Calculated properties

Pt4Ni3Al [I4/mmm, No. 139]; EAM (force field); Debye temperature (elastic): 273.0 K
Al3InN2P2 [Cm, No. 8]; DFT-PBEsol; ΔHf: -0.48 eV per atom
SnHfS2Te2 [P3m1, No. 156]; RPA@r²SCAN; ΔHf: -0.80 eV per atom
Al3BN2P2 [P-4m2, No. 115], +2.4% (001) biaxial strain; QSGW; calculated min. direct gap: 1.996 eV
GaIn2P3 [I-4m2, No. 119], under 1 GPa pressure; optB88-vdW; atomic volume: 24.6 A^3/atom
AlSc2N3 [Pmmm, No. 47]; PET-OMat-S (machine-learned potential); ΔHf: -1.62 eV per atom
TiMo3 [Immm]; r²SCAN+SOC; atomic volume: 15.6 A^3/atom
PbPd2Mn [Fm-3m, No. 225], biaxially strained by +2.4% in the (001) plane, cell otherwise fixed; PBEsol+DMFT; calculated energy band gap: 0.00 eV
SnCu3 [P63/mmc, No. 194], +2% (0001) biaxial strain; DFT-PBEsol (remark: doubtful); elastic strain energy: 5.813 meV/atom
Ta6NiPt3 [Amm2]; DFT-PBEsol; atomic volume: 16.2 A^3/atom
TiHgCu2SSe3 [Cm, No. 8], shear strain of +4.5% between the [001] and [010] directions; DFT-PBEsol; elastic strain energy: 1.739 meV/atom; stress in shear: 0.575 GPa
LiAlI4 [I-4]; r²SCAN+D3(BJ)-ATM (remark: doubtful: it relaxed to a cell whose proportions differ from the given one's by over 8%); atomic volume: 39.1 A^3/atom